Computed values

BCaGaO₄ (Ccc2, orthorhombic); r²SCAN; electron Fröhlich coupling constant: 2.44; electron polaron binding energy: 158 meV; conduction-band polaron mass: 0.84 m_e; Fröhlich α (holes): 14.3; mean longitudinal optical phonon energy: 62 meV
Co2FeO4 (Imma), at 600 K; r2SCAN+U; cubic-to-harmonic force ratio in percent at classical thermal displacements: 23; percentage contribution of four-phonon processes to the scattering of heat-carrying phonons: 7; wave-like tunneling share of κL in percent: 4
Mg7SiN6 (Ibam); r²SCAN; ω_max: 921 cm-1; highest LO phonon frequency at Γ: 921 cm-1; average phonon frequency: 414 cm-1; first-moment Debye temperature: 794 K; maximum phonon gap width Δω_max: 125 cm-1; energy of zero-point lattice vibrations: 77.0 meV atom⁻¹
Al₃Cs₂F₁₂Na (R3̄m, rhombohedral), free holes; HSE06 + spin-orbit coupling (remark: The holes are so heavy that they may hop rather than move in bands, which the calculation assumes); Seebeck coefficient S at T = 900 K and doping concentration 1e+18 cm⁻³: 920 μV/K; Seebeck coefficient S at T = 900 K and doping concentration 1e+19 cm⁻³: 721 μV/K; Seebeck coefficient S at T = 900 K and doping concentration 1e+20 cm⁻³: 523 μV/K; Seebeck coefficient S at T = 900 K and doping concentration 1e+21 cm⁻³: 325 μV/K
S₄TaTl₃ (I4̄3m, cubic), electrons as charge carriers; HSE06 + spin-orbit coupling; peak relaxation-time-normalized power factor at 300 K: 4.8 ×10¹⁰ W/(m K² s); peak relaxation-time-normalized power factor at 600 K: 19 ×10¹⁰ W/(m K² s); peak relaxation-time-normalized power factor at 900 K: 34 ×10¹⁰ W/(m K² s)
F₈In₂Mg₃ (C2/m, monoclinic), electrons as charge carriers; r2SCAN + spin-orbit coupling; peak relaxation-time-normalized power factor at 300 K: 13 ×10¹⁰ W/(m K² s); peak relaxation-time-normalized power factor at 600 K: 35 ×10¹⁰ W/(m K² s); peak relaxation-time-normalized power factor at 900 K: 55 ×10¹⁰ W/(m K² s)
BaC₂O₄·H₂O (C2/m, monoclinic); r²SCAN; E_hull: 46 meV atom⁻¹; cohesive energy Ec: 5.31 eV per atom; mass per unit volume: 3.45 g cm⁻³
ordered BaTe₀.₅Se₀.₅ (R3̄m, rhombohedral), electrons as charge carriers; HSE06 + spin-orbit coupling; Seebeck coefficient S at T = 300 K and doping concentration 1e+18 cm⁻³: -489 μV/K; Seebeck coefficient S at T = 300 K and doping concentration 1e+19 cm⁻³: -294 μV/K; Seebeck coefficient S at T = 300 K and doping concentration 1e+20 cm⁻³: -121 μV/K; Seebeck coefficient S at T = 300 K and doping concentration 1e+21 cm⁻³: -30 μV/K
hollandite-type BaO₁₂Ru₆, temp. 300 K; r²SCAN (remark: metallic, and in good metals electrons carry most of the heat; the lattice part leaves out scattering by electrons, so may be too high); κL along a in a single 100 nm grain: 2.4 W/m·K; lattice contribution to the thermal conductivity along b within one grain of size 100 nm: 2.4 W/m·K; c-axis lattice thermal conductivity of a single 100 nm grain: 7.2 W/m·K
AgNb₃O₈ (Ibam, orthorhombic); r²SCAN (remark: without LO-TO splitting); ω_max(Γ): 835 cm-1
O₆PdSr₄ (R3̄c, rhombohedral), free holes; HSE06 + spin-orbit coupling; peak relaxation-time-normalized power factor at 300 K: 8.0 ×10¹⁰ W/(m K² s); peak relaxation-time-normalized power factor at 600 K: 14 ×10¹⁰ W/(m K² s); peak relaxation-time-normalized power factor at 900 K: 17 ×10¹⁰ W/(m K² s)
Hf7TiO16 (P-1); r²SCAN; phonon contribution to the Helmholtz free energy (T = 50 K): 69 meV atom⁻¹; phonon contribution to the Helmholtz free energy (T = 100 K): 68 meV atom⁻¹; phonon contribution to the Helmholtz free energy (T = 200 K): 59 meV atom⁻¹; phonon contribution to the Helmholtz free energy (T = 298 K): 44 meV atom⁻¹; phonon contribution to the Helmholtz free energy (T = 600 K): -39 meV atom⁻¹; phonon contribution to the Helmholtz free energy (T = 1000 K): -204 meV atom⁻¹
O₄RhSb (P2₁/c, monoclinic), temp. 300 K; r²SCAN; phonon frequency at which cumulative κ_lat reaches 50% of the total: 111 cm-1; phonon frequency at which cumulative κ_lat reaches 90% of the total: 226 cm-1
C₆CoCs₂N₆Na (P2₁/c, monoclinic); r²SCAN; root-mean-square displacement of Cs along one axis at 298 K: 0.197 Å; root-mean-square displacement of Na along one axis at 298 K: 0.142 Å; root-mean-square displacement of Co along one axis at 298 K: 0.125 Å; root-mean-square displacement of C along one axis at 298 K: 0.150 Å; root-mean-square displacement of N along one axis at 298 K: 0.198 Å
P₁₄Sr₃ (P2₁/c, monoclinic); r²SCAN (remark: without LO-TO splitting); ω_max(Γ): 473 cm-1
CoGeTeO6 (P-31c); HSE; high-frequency dielectric constant: 3.81; optical refractive index: 1.95; birefringence Δn: 0.144; below-bandgap Fresnel reflectance: 0.104; electronic part of the polarisability (αel): 11.2 Å³ per formula unit